Task: estimate the HSE06 on r2SCAN geometries result for an O atom (bonded to 2 In, 1 Ga and 1 Zn; 3.27 Å from the defect) at interstitial H (charge +1; as a hydroxyl; nearest metals Ga at 2.5 Å, Ga at 2.6 Å, In at 2.6 Å, In at 2.7 Å and In at 2.7 Å) in amorphous InGaZnO4 quenched at 3 K/ps (remark: such values missed their lab check; a learned potential made the glass).
Answer: quadrupole coupling C_Q of ¹⁷O 2.55 MHz